Calculated properties

compound & symmetry & system & lab value & functional & result \\
\hline
Be3MgTe6Zn2 & Pna21, No. 33 & - & - & r2SCAN+rVV10 & ρ 5.07 g cm⁻³; formation energy ΔE_cp relative to the most competing phases 24 meV atom⁻¹; energy of cohesion 3.21 eV per atom \\
tin diselenide & P-1, No. 2 & - & SnSe2 (P-3m1): cohesive energy = 3.03 eV per atom (heats of formation); SnSe2 (trigonal, P-3m1): density = 6.01 g/cm³ & r2SCAN+rVV10 & ρ 5.77 g cm⁻³; formation energy ΔE_cp relative to the most competing phases 29 meV atom⁻¹; energy of cohesion 3.37 eV per atom; total density of states (TDOS) at E_F 0.11 per eV per atom \\
silicon monoselenide & Pnma, No. 62 & non-spin-polarized & - & r2SCAN meta-GGA & ρ 3.84 g cm⁻³; energy of cohesion 3.56 eV per atom \\
TlNbO4 & C2/c & - & - & r2SCAN meta-GGA & ρ 8.04 g cm⁻³; energy of cohesion 5.30 eV per atom \\